Computed values

According to DFT (PBEsol), LaGaO3 (space group #74) has a unit-cell parameter a of 5.466 angstrom, a length of lattice vector b of 7.734 angstrom, a lattice parameter c of 5.531 angstrom, a mass density of 7.290 g/cm^3, an average nearest-neighbour interatomic distance of 2.054 angstrom and a shortest La–X distance (X in the first shell) of 2.374 angstrom. Experimentally, LaGaO3 (perovskite, Pnma) has a density of 7.208 g/cm³ (from unit-cell volume).

According to DFT (PBEsol), Ba2TiSnO6 (space group P4mm) has a unit-cell parameter a of 5.717 angstrom, a lattice parameter c of 4.135 angstrom, a mass density of 6.601 g/cm^3 and an average nearest-neighbour interatomic distance of 2.136 angstrom.

At the DFT (PBE) level, Sc2AlN3 (space group Immm) shows a unit-cell parameter a of 3.085 angstrom, a length of lattice vector b of 4.466 angstrom, a lattice parameter c of 9.237 angstrom, a mass density of 4.147 g/cm^3 and an average nearest-neighbour interatomic distance of 2.141 angstrom.

According to DFT (PBE), ReMn9Ru3B (space group #194) has a unit-cell parameter a of 7.508 angstrom and a lattice parameter c of 7.891 angstrom.

At the DFT (PBEsol) level, HfWO4 (space group #123) (under uniaxial strain of +0.75% in the [001] direction) shows a unit-cell parameter a of 3.535 angstrom, a lattice parameter c of 4.904 angstrom, a mass density of 11.55 g/cm^3, an average nearest-neighbour interatomic distance of 2.134 angstrom, a shortest Hf–X distance (X in the first shell) of 2.178 angstrom and a longest Hf–X distance (X = first-shell neighbor) of 2.178 angstrom.

At the r²SCAN+rVV10 level, ZnSiN2 (space group #187) shows a unit-cell parameter a of 3.154 angstrom, a lattice parameter c of 5.441 angstrom, a mass density of 4.302 g/cm^3, an average nearest-neighbour interatomic distance of 1.821 angstrom, a shortest Si–X distance (X in the first shell) of 1.821 angstrom and a longest Si–X distance (X = first-shell neighbor) of 1.821 angstrom.

According to DFT (PBEsol), Zr2TiN3 (space group P-3m1) (-1.5% biaxial strain in the (0001) plane) has a unit-cell parameter a of 3.101 angstrom, a lattice parameter c of 7.781 angstrom, a mass density of 6.978 g/cm^3, an average nearest-neighbour interatomic distance of 2.194 angstrom, a shortest Ti–X distance (X in the first shell) of 2.142 angstrom and a longest Ti–X distance (X = first-shell neighbor) of 2.142 angstrom.

At the DFT (PBEsol) level, YSc2In2N5 (space group #166) shows a unit-cell parameter a of 3.293 angstrom, a lattice parameter c of 39.29 angstrom, a mass density of 6.460 g/cm^3 and an average nearest-neighbour interatomic distance of 2.296 angstrom.

According to DFT (PBEsol), ScBi2FeO6 (space group #146) (under uniaxial strain of +1.2% in the [0001] direction) has a unit-cell parameter a of 5.632 angstrom, a lattice parameter c of 14.24 angstrom, a mass density of 7.830 g/cm^3, an average nearest-neighbour interatomic distance of 2.058 angstrom, a shortest Bi–X distance (X in the first shell) of 2.286 angstrom and a longest Bi–X distance (X = first-shell neighbor) of 2.492 angstrom.

According to DFT (PBE), Pd3GaBiS2 (space group #166) has a unit-cell parameter a of 5.691 angstrom, a lattice parameter c of 14.53 angstrom, a mass density of 8.091 g/cm^3, an average nearest-neighbour interatomic distance of 2.538 angstrom, a shortest Bi–X distance (X in the first shell) of 2.927 angstrom and a longest Bi–X distance (X = first-shell neighbor) of 2.927 angstrom.

According to DFT (PBEsol), TaNbO5 (space group #6) ((001) biaxial strain, ε = +2%) has a unit-cell parameter a of 3.917 angstrom, a length of lattice vector b of 3.931 angstrom, a lattice parameter c of 6.721 angstrom, a mass density of 5.932 g/cm^3, an average nearest-neighbour interatomic distance of 1.946 angstrom and a shortest O–X distance (X in the first shell) of 1.869 angstrom.

At the DFT (PBEsol) level, K2InBiI6 (space group #225) (under 1.5 GPa) shows a unit-cell parameter a of 12.01 angstrom, a mass density of 4.466 g/cm^3, an average nearest-neighbour interatomic distance of 3.250 angstrom, a shortest I–X distance (X in the first shell) of 3.001 angstrom, a longest I–X distance (X = first-shell neighbor) of 3.002 angstrom and a volume change of -7.790 %.

According to DFT (PBE), YTaO4 (space group #115) (under 3 GPa) has a unit-cell parameter a of 3.574 angstrom, a lattice parameter c of 5.388 angstrom, a mass density of 8.055 g/cm^3, an average nearest-neighbour interatomic distance of 2.101 angstrom, a shortest O–X distance (X in the first shell) of 2.024 angstrom and a longest O–X distance (X = first-shell neighbor) of 2.576 angstrom. Measurements on YTaO4 (phase not stated) at ambient pressure find a density of 7.5 g/cm³ (Nb-activated phosphor).

At the DFT (PBEsol) level, B1 AlN shows a unit-cell parameter a of 4.045 angstrom, a mass density of 4.114 g/cm^3, an average nearest-neighbour interatomic distance of 2.022 angstrom and a minimum distance from Al to any other atom of 2.022 angstrom. Experiment gives AlN (Fm-3m) a = 4.043 Å (rock salt (B1)). Experiment gives AlN (wurtzite, P63mc) a density of 3.26 g/cm³ (300 K).

At the DFT (PBE) level, SrMn2O3 (space group #65) shows a unit-cell parameter a of 3.988 angstrom, a length of lattice vector b of 11.81 angstrom, a lattice parameter c of 3.565 angstrom, a mass density of 4.858 g/cm^3 and an average nearest-neighbour interatomic distance of 2.068 angstrom.

According to PBE+U, CsFeGe3O8 (space group #5) has a unit-cell parameter a of 10.45 angstrom, a length of lattice vector b of 12.86 angstrom, a lattice parameter c of 7.582 angstrom and an interaxial angle β in the conventional cell of 113.2 °.

According to DFT (PBEsol), Pt2GeSi (space group P21/m) (+1.5% biaxial strain in the (010) plane) has a unit-cell parameter a of 5.745 angstrom, a length of lattice vector b of 3.577 angstrom, a lattice parameter c of 6.141 angstrom, a mass density of 12.92 g/cm^3, an average nearest-neighbour interatomic distance of 2.454 angstrom and a shortest Si–X distance (X in the first shell) of 2.421 angstrom.

At the DFT (PBE) level, TiRuIr2O8 (space group #47) ((001) biaxial strain, ε = +2%) shows a unit-cell parameter a of 3.180 angstrom, a length of lattice vector b of 6.576 angstrom, a lattice parameter c of 6.386 angstrom, a mass density of 8.223 g/cm^3, an average nearest-neighbour interatomic distance of 1.993 angstrom and a shortest Ru–X distance (X in the first shell) of 2.005 angstrom.

According to r2SCAN meta-GGA, ordered In0.75Ga0.25Se (space group #97) (under 0.5 GPa) has a unit-cell parameter a of 7.949 angstrom, a lattice parameter c of 6.772 angstrom, a mass density of 5.666 g/cm^3 and an average nearest-neighbour interatomic distance of 2.808 angstrom.

At the DFT (PBEsol) level, Na3As (space group #194) shows a unit-cell parameter a of 5.043 angstrom, a lattice parameter c of 8.980 angstrom, a mass density of 2.417 g/cm^3 and an average nearest-neighbour interatomic distance of 2.938 angstrom. Experimentally, Na3As (P63/mmc) has a = 5.1, c = 9 Å (DO18) and a density of 2.328 g/cm³ (hexagonal).

At the DFT (PBEsol) level, HfWTi2O8 (space group Pmmm) shows a unit-cell parameter a of 3.013 angstrom, a length of lattice vector b of 6.587 angstrom, a lattice parameter c of 6.718 angstrom, a mass density of 7.299 g/cm^3 and an average nearest-neighbour interatomic distance of 1.977 angstrom.

According to r2SCAN meta-GGA, GaSe (space group #140) (under uniaxial strain of +2.4% in the [110] direction) has a unit-cell parameter a of 7.863 angstrom, a lattice parameter c of 6.246 angstrom, a mass density of 5.118 g/cm^3, an average nearest-neighbour interatomic distance of 2.602 angstrom, a shortest Ga–X distance (X in the first shell) of 2.425 angstrom and a longest Ga–X distance (X = first-shell neighbor) of 3.343 angstrom. As measured, unstrained GaSe (phase not stated) has a density of 5.03 g/cm³ (298 K).

At the r2SCAN meta-GGA level, α-V2O5 (space group #59) shows a unit-cell parameter a of 3.549 angstrom, a length of lattice vector b of 11.59 angstrom, a lattice parameter c of 4.273 angstrom, a mass density of 3.437 g/cm^3, an average nearest-neighbour interatomic distance of 1.697 angstrom and a shortest V–X distance (X in the first shell) of 1.590 angstrom. Experiment gives it a = 11.52 Å (oP14, on the paper's own axes) and a density of 3.35 g/cm³ (orthorhombic).

At the DFT (PBEsol) level, Fe2PtPdNi4 (space group #38) (under uniaxial strain of -1% in the [001] direction) shows a unit-cell parameter a of 3.626 angstrom, a length of lattice vector b of 7.247 angstrom, a lattice parameter c of 7.222 angstrom, a mass density of 11.34 g/cm^3, an average nearest-neighbour interatomic distance of 2.475 angstrom and a shortest Fe–X distance (X in the first shell) of 2.453 angstrom.